First-principles data

According to r2SCAN+DMFT at 600 K with a fixed double counting, CuV5O12 [C2] (double counting: fixed, kelvin: 600) has a magnetic ions' share of the states at the poorer edge of the gap by DMFT, taken as 0 if there is no gap or a wide band sets it of 0.00 %. At the r2SCAN+DMFT at 600 K with a fixed double counting level, ScCoSn [Pnma] (double counting: fixed, kelvin: 600) shows a magnetic ions' share of the states at the poorer edge of the gap by DMFT, taken as 0 if there is no gap or a wide band sets it of 0.00 %. At the r2SCAN+DMFT at 600 K with a fixed double counting level, MnNiAs [#216] (double counting: fixed, kelvin: 600) shows a magnetic ions' share of the states at the poorer edge of the gap by DMFT, taken as 0 if there is no gap or a wide band sets it of 0.00 %. According to r2SCAN+DMFT at 600 K with a fixed double counting, Co$_3$Rh [#187] (double counting: fixed, kelvin: 600) has a magnetic ions' share of the states at the poorer edge of the gap by DMFT, taken as 0 if there is no gap or a wide band sets it of 0.00 %. At the r2SCAN+DMFT at 600 K level, double perovskite Lu$_2$NiMnO$_6$ (double counting: following, kelvin: 600) shows a magnetic ions' share of the states at the poorer edge of the gap by DMFT, taken as 0 if there is no gap or a wide band sets it of 51 %. According to r2SCAN+DMFT at 600 K, 3C-SrIrO$_3$ (double counting: following, kelvin: 600) has a magnetic ions' share of the states at the poorer edge of the gap by DMFT, taken as 0 if there is no gap or a wide band sets it of 0.00 %. At the r2SCAN+DMFT at 600 K with a fixed double counting level, Mn$_3$C$_2$ [#167] (double counting: fixed, kelvin: 600) shows a magnetic ions' share of the states at the poorer edge of the gap by DMFT, taken as 0 if there is no gap or a wide band sets it of 0.00 %. At the r2SCAN+DMFT at 600 K with a fixed double counting level, CaCu5-type YCo$_5$ (double counting: fixed, kelvin: 600) shows a magnetic ions' share of the states at the poorer edge of the gap by DMFT, taken as 0 if there is no gap or a wide band sets it of 0.00 %.